BH2 adsorbed on the Ir (111) facet by rev-vdW-DF2 -> shortest bond from adsorbate B to surface Ir 2.05 Å, shortest bond from adsorbate H to surface Ir 1.80 Å, B-H bond length within the adsorbate 1.36 Å